Relaxed structures from a DFT study of Mg substituting for Ni at the (011) twin boundary in MnP-type NiSi

They can include metastable forms and reference structures, such as a clean host or a free molecule. Learned potentials proposed many of the starting structures, and made any amorphous part.

A bicrystal and its third vector (MgNi79Si80), relaxed in r2SCAN:
160
Lattice="5.111 6.4961 0.0009 -5.111 6.4961 -0.001 0.0054 -0.0002 28.8439" pbc="T T T"
Ni 1.277 2.066 0
Ni -1.278 2.714 0
Ni -1.278 5.314 0.001
Ni 3.833 5.314 -0.001
Ni -3.834 5.961 -0.001
Ni 1.277 5.96 0
Ni 1.277 8.562 0
Ni -1.278 9.21 -0.002
Si -0.401 0.742 0.949
Si -0.401 7.239 0.95
Si 0.401 3.992 0.951
Si 0.4 10.487 0.95
Si -2.848 5.521 1.96
Si 2.263 5.522 1.961
Si -2.267 8.77 1.957
Si 2.845 8.767 1.96
Ni -1.219 4.192 2.682
Ni -3.893 7.444 2.686
Ni 1.217 7.444 2.688
Ni -1.22 10.689 2.684
Ni 1.314 3.645 3.072
Ni -1.317 6.892 3.068
Ni 3.796 6.891 3.069
Ni 1.314 10.14 3.07
Si -0.348 2.325 3.843
Si 0.344 5.574 3.84
Si -0.35 8.821 3.842
Si 0.347 12.07 3.84
Si -2.187 3.977 4.786
Si 2.924 3.977 4.79
Si -2.922 7.227 4.789
Si 2.19 7.224 4.789
Ni 1.241 2.678 5.589
Ni -1.242 5.928 5.585
Ni 3.872 5.927 5.582
Ni 1.24 9.173 5.581
Ni -1.315 2.093 5.928
Ni -3.792 5.342 5.922
Ni 1.315 5.341 5.922
Ni -1.317 8.591 5.93
Si 0.365 0.792 6.708
Si -0.369 4.044 6.702
Si 0.36 7.289 6.705
Si -0.362 10.54 6.7
Si -2.193 5.693 7.669
Si 2.919 5.683 7.662
Si -2.913 8.932 7.668
Si 2.199 8.933 7.659
Ni 1.235 4.382 8.423
Ni 3.873 7.632 8.44
Ni 1.242 10.88 8.432
Ni -1.238 7.635 8.459
Ni -1.322 3.807 8.788
Ni 1.318 7.045 8.785
Ni -3.793 7.052 8.799
Ni -1.309 10.302 8.784
Si 0.36 2.506 9.585
Si -0.358 5.745 9.578
Si 0.392 9.002 9.571
Si -0.347 12.244 9.577
Si 2.174 4.136 10.512
Si -2.93 4.176 10.535
Si 2.885 7.403 10.52
Si -2.217 7.391 10.55
Ni -1.221 9.336 11.234
Ni -1.258 2.852 11.297
Ni 1.24 6.075 11.331
Ni -3.877 6.101 11.392
Ni 3.755 5.485 11.626
Ni 1.317 2.292 11.704
Ni -1.331 5.509 11.663
Ni 1.335 8.79 11.698
Si -0.424 0.948 12.324
Si 0.296 4.205 12.445
Si -0.297 7.445 12.422
Si 0.263 10.69 12.46
Si -2.028 9.137 13.321
Si 2.975 8.994 13.447
Si -2.902 5.625 13.452
Si 2.18 5.793 13.454
Ni 1.282 3.817 14.423
Ni -1.236 4.445 14.388
Ni -1.295 7.109 14.4
Ni 3.859 7.109 14.443
Ni 1.282 7.667 14.423
Mg -3.829 7.78 14.421
Ni 1.282 10.206 14.422
Ni -1.311 10.942 14.453
Si 0.384 5.792 15.391
Si -0.411 8.994 15.396
Si 0.355 12.121 15.391
Si -0.518 2.642 15.522
Si -2.808 4.194 16.383
Si 2.27 4.205 16.4
Si 2.863 7.444 16.422
Si -2.122 7.444 16.518
Ni 1.248 2.292 17.141
Ni 1.23 8.791 17.146
Ni -1.19 5.485 17.218
Ni 3.897 5.509 17.181
Ni -3.779 6.101 17.45
Ni 1.326 6.075 17.513
Ni -1.287 9.348 17.545
Ni -1.325 2.84 17.608
Si -0.328 0.895 18.292
Si 0.392 4.136 18.332
Si -0.319 7.403 18.323
Si 0.385 10.672 18.308
Si -2.199 5.748 19.266
Si 2.923 5.745 19.266
Si -2.905 9.002 19.258
Si 2.173 9.002 19.274
Ni -3.864 7.052 20.044
Ni -1.237 3.805 20.059
Ni 1.248 7.045 20.06
Ni -1.223 10.303 20.054
Ni 1.331 4.382 20.421
Ni -1.307 7.632 20.403
Ni 3.803 7.635 20.384
Ni 1.323 10.88 20.413
Si 0.367 2.436 21.175
Si -0.354 5.683 21.182
Si 0.367 8.932 21.185
Si -0.353 12.189 21.174
Si -2.183 4.043 22.142
Si 2.935 4.044 22.141
Si -2.91 7.288 22.135
Si 2.205 7.289 22.14
Ni -1.229 2.095 22.912
Ni -3.865 5.342 22.921
Ni 1.251 5.341 22.923
Ni -1.231 8.589 22.915
Ni 1.324 2.678 23.255
Ni -1.307 5.927 23.261
Ni 3.808 5.928 23.259
Ni 1.325 9.173 23.263
Si 0.377 0.731 24.055
Si -0.358 3.977 24.053
Si 0.376 7.224 24.056
Si -0.358 10.472 24.056
Si -2.893 5.573 25.004
Si 2.221 5.574 25.004
Si -2.197 8.82 25
Si 2.916 8.821 25.002
Ni 1.251 3.644 25.772
Ni -1.23 6.89 25.775
Ni 3.883 6.891 25.775
Ni 1.251 10.139 25.774
Ni -1.325 4.192 26.158
Ni -3.763 7.443 26.156
Ni 1.348 7.443 26.157
Ni -1.326 10.687 26.16
Si -0.279 2.273 26.885
Si 0.302 5.521 26.884
Si -0.28 8.767 26.883
Si 0.303 12.016 26.884
Si -2.946 3.991 27.893
Si 2.164 3.991 27.894
Si -2.145 7.238 27.893
Si 2.966 7.239 27.894
